r²SCAN gives Ba3Hf2ZrO9 [P-3m1, no. 164] a modulus of rigidity of 106 GPa, a tensile modulus of 263 GPa, a Poisson ratio (ν) of 0.24, a mass density of 7.58 g cm⁻³, a bulk modulus under hydrostatic loading of 169 GPa and a universal anisotropic index of 0.07.

r2SCAN+U gives Y4MgV3O12 [P-1] an average volume per atom of 11.2 Å³ per atom.

HSE06 predicts that Ra3TcO6 [C2/m, no. 12] has a largest sphere-integrated Tc moment magnitude of 0.53 Bohr magnetons.

r2SCAN+U predicts that Mn3Fe(PO4)6 [R3, no. 146] has a mass density of 3.23 g cm⁻³.

r²SCAN gives K2NaPbF6 [P21/c] a number of 3p electrons per potassium atom in filled states of 6.0, a centroid of the occupied K 3p PDOS (E_VBM = 0) of -12.15 eV, a number of 6s electrons per lead atom in filled states of 1.4, a centroid of the occupied Pb 6s PDOS (E_VBM = 0) of -6.06 eV, a number of 6p electrons per lead atom in filled states of 0.7 and a centroid of the occupied Pb 6p PDOS (E_VBM = 0) of -4.71 eV.

r²SCAN gives the 119Sn Mössbauer spectrum of Li3Pd2Sn [Fddd, no. 70] a Sn Mössbauer isomer shift with respect to CaSnO3 or SnO2 of 1.57 mm/s, a Sn quadrupole splitting of -0.41 mm/s, a zz component of the Sn electric-field-gradient tensor in its principal axis system of 4.94 ×10²¹ V/m² and an asymmetry parameter of the electric field gradient at Sn of 0.15.

r²SCAN gives ZrP2O7 [P21/c, no. 14] a number of 4d electrons per zirconium atom in filled states of 1.7, a centroid of the occupied Zr 4d PDOS (E_VBM = 0) of -3.91 eV, a number of 3p electrons per phosphorus atom in filled states of 1.0, a centroid of the occupied P 3p PDOS (E_VBM = 0) of -5.21 eV, a number of 2p electrons per oxygen atom in filled states of 5.0 and a centroid of the occupied O 2p PDOS (E_VBM = 0) of -2.76 eV.

r²SCAN gives NaAuP [C2/m, no. 12] an average Bader charge of Na of 0.84 e, an average Bader charge of Au of -0.39 e and an average Bader charge of P of -0.46 e.